Calculated properties

Task: estimate the r²SCAN result for CuNi7Co4 [P-3m1, No. 164].
Answer: ħω_p 6.92 eV, rms Fermi velocity ⟨v_F²⟩^(1/2) 4.57 ×10⁵ m/s, ρ0 × λ 5.91 ×10⁻¹⁶ Ω m², plasma frequency along the direction where it is lowest 5.49 eV, maximum plasma energy ħω_p 7.53 eV and resistivity–mean free path product along the best axis 4.57 ×10⁻¹⁶ Ω m²

Q: What does r2SCAN+rVV10 give for CH3O4PZn [R-3, No. 148]?
A: The energy separation between the two highest valence bands is 0.00 eV.

Q: What does r²SCAN give for Ir5RuHf6 [P2/m, No. 10]?
A: The interband part of Im ε(ω) at a photon energy of 0.5 eV is 57, the interband part of Im ε(ω) at a photon energy of 0.75 eV is 40, the interband part of Im ε(ω) at a photon energy of 1 eV is 30, the interband part of Im ε(ω) at a photon energy of 1.25 eV is 32, the interband part of Im ε(ω) at a photon energy of 1.5 eV is 26 and the interband part of Im ε(ω) at a photon energy of 2 eV is 21.

Task: estimate the r2SCAN+rVV10 result for ZnIrCaSr [R3m, No. 160].
Answer: mean atoms-in-molecules (AIM) charge on Sr 1.14 e, mean atoms-in-molecules (AIM) charge on Ca 1.00 e, mean atoms-in-molecules (AIM) charge on Ir -1.96 e and mean atoms-in-molecules (AIM) charge on Zn -0.17 e